Computed values

DFT-PBEsol gives Na$_{2}$PbBr$_{4}$ (Cmmm) a lowest optical-branch frequency at the BZ center (negative for an imaginary mode) of 35.66 cm⁻¹, a relative permittivity ε$_{r}$ (electronic contribution, averaged over directions) of 3.625 and a mean long-wavelength refractive index of 1.904.
DFT-PBEsol gives LaNbO4 (I41/a) (+1.5% uniaxial strain along [001]) a lowest optical-branch frequency at the BZ center (negative for an imaginary mode) of 75.72 cm⁻¹, a relative permittivity ε$_{r}$ (electronic contribution, averaged over directions) of 4.733, a mean long-wavelength refractive index of 2.176 and a n$_{e}$ − n$_{o}$ of -0.046. Measurements on unstrained LaNbO4 (fergusonite, C2/c) find a refractive index of 2.077 (single crystal, least principal value).
DFT-PBEsol gives AlBN$_{2}$ (Pmn2$_{1}$) a lowest optical-branch frequency at the BZ center (negative for an imaginary mode) of 278.8 cm⁻¹, a directionally averaged lattice thermal conductivity κ$_{L}$ at 300 K of 74.16 W/mK and a directionally averaged lattice thermal conductivity at 300 K without isotope scattering of 75.82 W/mK.
DFT-r2SCAN predicts that In2GaAlO6 (P-6m2) (+2.4% biaxial strain in the (0001) plane) has a lowest optical-branch frequency at the BZ center (negative for an imaginary mode) of 92.75 cm⁻¹, a directionally averaged lattice thermal conductivity κ$_{L}$ at 300 K of 15.08 W/mK, a phonon thermal conductivity perpendicular to the c-axis at 300 K of 15.12 W/mK, a phonon thermal conductivity along the c-axis at 300 K of 14.99 W/mK and a directionally averaged lattice thermal conductivity at 300 K without isotope scattering of 15.12 W/mK.
DFT-HSE06 predicts that CoSi2 (I4/mcm) has a lowest optical-branch frequency at the BZ center (negative for an imaginary mode) of 199.2 cm⁻¹.
PET-MAD-S 1.6 (machine-learned potential) gives CaLaNi$_{2}$Si$_{4}$ (Amm2) (at 4 GPa) a lowest optical-branch frequency at the BZ center (negative for an imaginary mode) of 89.89 cm⁻¹.
PET-OMat-S (machine-learned potential) gives wolframite indium orthotantalate (P2/c) a lowest optical-branch frequency at the BZ center (negative for an imaginary mode) of 102.9 cm⁻¹.
DFT-r2SCAN gives PdCu (C2/m) a lowest optical-branch frequency at the BZ center (negative for an imaginary mode) of 82.39 cm⁻¹.
DFT-HSE06 gives LaRh$_{2}$Zn$_{3}$ (P6/mmm) ([1$\bar{1}$00] axis strained uniaxially by -1%) a lowest optical-branch frequency at the BZ center (negative for an imaginary mode) of 89.06 cm⁻¹.
HISS gives Ga3Al2P2Sb3 (R3m) a lowest optical-branch frequency at the BZ center (negative for an imaginary mode) of 41.06 cm⁻¹.
r2SCAN+D3(BJ)-ATM predicts that Ba3B2Ti3O12 (P-62m) has a lowest optical-branch frequency at the BZ center (negative for an imaginary mode) of -140.7 cm⁻¹, a relative permittivity ε$_{r}$ (electronic contribution, averaged over directions) of 4.591, a mean long-wavelength refractive index of 2.143 and a n$_{e}$ − n$_{o}$ of 0.176.
DFT-PBEsol predicts that TaAu (P4/nmm) (+2.4% uniaxial strain along [100]) has a lowest optical-branch frequency at the BZ center (negative for an imaginary mode) of 44.61 cm⁻¹.